{"formula": "TiRh₄Be₃", "sg": "P4/mmm", "case": "(111) surface plane", "xc": "r²SCAN", "γ_surf [J m-2]": 2.57}
{"formula": "Pd₃S₈", "sg": "R3̄", "case": "(31̄2̄1) surface plane", "xc": "r2SCAN+rVV10", "γ_surf [J m-2]": 0.65}
{"formula": "CaGa₁₀O₁₆", "sg": "R3m", "case": "(112̄0) surface plane", "xc": "r²SCAN", "γ_surf [J m-2]": 1.27}
{"formula": "Ca2Pd3Ge", "sg": "R-3m", "case": "(11-26) surface", "xc": "r²SCAN", "γ_surf [J m-2]": 1.07}
{"formula": "low-temperature monoclinic BaBiO₃", "sg": "P2₁/c", "case": "(010) surface plane", "xc": "r²SCAN", "γ_surf [J m-2]": 0.71}
{"formula": "TlAg₂₃S₈F₈", "sg": "P1", "case": "(101) surface plane", "xc": "r²SCAN", "γ_surf [J m-2]": 0.32}
{"formula": "NaBaYF₆", "sg": "P3", "case": "(202̄1) surface plane", "xc": "r²SCAN", "γ_surf [J m-2]": 0.53}
{"formula": "C₆ON₄", "sg": "P2₁/c", "case": "(101) surface plane", "xc": "r2SCAN+rVV10", "γ_surf [J m-2]": 0.15}
{"formula": "LaGdO2", "sg": "R-3m", "case": "(10-14) surface", "xc": "r²SCAN", "γ_surf [J m-2]": 0.94}
{"formula": "Bi₂GeTe₄", "sg": "R3m", "case": "(101̄7) surface plane", "xc": "r2SCAN+D4", "remark": "may be polar", "γ_surf [J m-2]": 0.39}
{"formula": "LaBi₃Te₆", "sg": "P2₁/m", "case": "(102̄) surface plane", "xc": "r2SCAN+rVV10", "remark": "perhaps lowered by a distortion", "γ_surf [J m-2]": 0.38}
{"formula": "NdCu₄Ag", "sg": "F4̄3m", "case": "(311) surface plane", "xc": "r2SCAN+rVV10", "γ_surf [J m-2]": 1.64}
{"formula": "Zr₃Co", "sg": "P3̄m1", "case": "(101̄1) surface plane", "xc": "r²SCAN", "γ_surf [J m-2]": 1.47}
{"formula": "HfNbGe", "sg": "I4/mmm", "case": "(110) surface plane", "xc": "r²SCAN", "γ_surf [J m-2]": 2.06}
{"formula": "In₂V₂O₇", "sg": "Fd3̄m", "case": "(111) surface plane", "xc": "r2SCAN+U+rVV10", "remark": "may be polar", "γ_surf [J m-2]": 1.10}
{"formula": "B2 TiRe", "case": "(110) surface plane", "xc": "r²SCAN", "γ_surf [J m-2]": 2.92}